Computed values

With DFT-r2SCAN, we obtain for Ca2NiIn8 (space group P4/mmm) an average atomic basin volume of calcium from Bader analysis of 14.2 Å^3, an average atomic basin volume of nickel from Bader analysis of 16.6 Å^3 and an average atomic basin volume of indium from Bader analysis of 27.0 Å^3. With r2SCAN+rVV10, we obtain for NiCoSe2 (nickel cobalt selenide) (space group #115) a V/N of 18 Å³/atom.